Simulation summary

Compound, Space group, System, Method, Remark, Result
(010) double perovskite La2NiTiO6 surface, -, 11.1 Å thick film, GGA-PBEsol, -, electron affinity χ 4.2 eV
P2S7, No. 2, "Sb incorporated on the S sublattice (SbS) (site 3 of 7), 1 out of 28", rVV10, doubtful, computed largest spacing between adjacent energy levels near the Fermi level 0.479 eV